First-principles data

Task: estimate the HSE result for H_i near the a-SiO₂/a-InGaZnO₄ interface (1.0 Å into the amorphous InGaZnO4 from interface 1, bonded to 1 O at charge +1, bonded to 2 Ga at charge -1) (remark: one site in one model; one charge is only metastable; this method missed its lab check; includes rebonding).
Answer: Franck–Condon (vertical) transition level from charge 0 to +1, above Ev of a-InGaZnO₄ -0.15 eV, relaxation energy after the vertical transition from charge 0 to +1 6.02 eV and 1D configuration coordinate offset ΔQ, charge states +1/0 16.0 amu^½ Å

Q: What does HSE give for interstitial O near the interface of amorphous Al2O3 on amorphous InGaZnO4 (2.3 Å into the amorphous InGaZnO4 from interface 1, bonded to 2 O at charge +2, bonded to 2 Ga + 1 Zn at charge -2) (remark: one site in one model; a metastable level; the glass itself may hold the carrier; the defect moves or rebonds away from this site; this method missed its lab check; includes rebonding)?
A: The Franck–Condon (vertical) transition level from charge +1 to 0, above Ev of a-InGaZnO₄ is 2.82 eV, the relaxation energy after the vertical transition from charge +1 to 0 is 2.05 eV and the 1D configuration coordinate offset ΔQ, charge states +1/0 is 17.4 amu^½ Å.